{"compound": "aqueous ligand substitution [NbO(O2)2(H2O)2]⁻ + H2O2 → [Nb(O2)3(H2O)2]⁻ + H2O", "system": "ligand, in any protonation state: peroxide", "method": "r2SCAN-D4/SMD//B3LYP-D4 with 12 explicit outer waters", "remark": "not checked against measurements, and ωB97M-V/SMD's mean absolute error on binding constants is 2.5 log units", "log K value for the reaction at 25 °C": 3.6}
{"compound": "ligand substitution in aqueous medium ([Ti(OH)4(H2O)2] + C6H15NO3 ⇄ [Ti(C6H13NO3)(OH)2] + 4 H2O)", "system": "ligand, in any protonation state: triethanolamine", "method": "ωB97M-V/SMD//B3LYP-D4 with 12 explicit outer waters", "remark": "not checked against measurements, and ωB97M-V/SMD's mean absolute error on binding constants is 2.5 log units", "log K value for the reaction at 25 °C": 11.4, "standard Gibbs free energy of reaction at 25 °C [kJ/mol]": -65.3}
{"compound": "ligand exchange reaction [Zr(H2PO4)(OH)(H2O)6]²⁺ + H3PO4 → [Zr(H2PO4)2(H2O)6]²⁺ + H2O in water", "system": "ligand, in any protonation state: phosphate", "method": "r2SCAN-D4/SMD//B3LYP-D4 with 12 explicit outer waters", "remark": "not checked against measurements, and ωB97M-V/SMD's mean absolute error on binding constants is 2.5 log units", "log K value for the reaction at 25 °C": 0.6}
{"compound": "aqueous ligand substitution [TeF2(OH)2] + HF → [TeF3(OH)] + H2O", "method": "ωB97M-V/SMD//B3LYP-D4 with no outer waters", "remark": "not checked against measurements, and ωB97M-V/SMD's mean absolute error on binding constants is 9.3 log units", "log K value for the reaction at 25 °C": 1.1, "standard Gibbs free energy of reaction at 25 °C [kJ/mol]": -6.1}
{"compound": "1:1 reaction of aqueous [MoO2(C2O4)2]²⁻ with dissolved C2H2O4 yielding [MoO2(C2HO4)2(C2O4)]²⁻", "system": "ligand, in any protonation state: oxalate", "method": "ωB97M-V/SMD//B3LYP-D4 with no outer waters", "remark": "not checked against measurements, and ωB97M-V/SMD's mean absolute error on binding constants is 9.3 log units", "log K value for the reaction at 25 °C": -4.3, "standard Gibbs free energy of reaction at 25 °C [kJ/mol]": 24.4}
{"compound": "ligand substitution in aqueous medium ([Sn(C3H2O4)(OH)2(H2O)2] + C3H4O4 ⇄ [Sn(C3H2O4)2(H2O)2] + 2 H2O)", "system": "ligand, in any protonation state: malonate", "method": "PBE0-D3(BJ)/SMD//B3LYP-D4 with 12 explicit outer waters", "remark": "not checked against measurements, and ωB97M-V/SMD's mean absolute error on binding constants is 2.5 log units", "log K value for the reaction at 25 °C": 2.5}
{"compound": "1:1 reaction of aqueous [WO4]²⁻ with dissolved C2H4O3 yielding [WO2(C2H2O3)(OH)2]²⁻", "system": "ligand, in any protonation state: glycolate", "method": "ωB97M-V/SMD//B3LYP-D4 with 12 explicit outer waters plus a DLPNO-CCSD(T) correction found without them", "remark": "not checked against measurements, and ωB97M-V/SMD's mean absolute error on binding constants is 2.5 log units", "log K value for the reaction at 25 °C": 3.7}
{"compound": "aqueous-phase ligand substitution step [SiO2(OH)2]²⁻ + C9H7NO ⇄ [SiO2(C9H6NO)(OH)]²⁻ + H2O", "system": "ligand, in any protonation state: 8-hydroxyquinolinate", "method": "PBE0-D3(BJ)/SMD//B3LYP-D4 with 12 explicit outer waters", "remark": "not checked against measurements, and ωB97M-V/SMD's mean absolute error on binding constants is 2.5 log units", "log K value for the reaction at 25 °C": 1.2}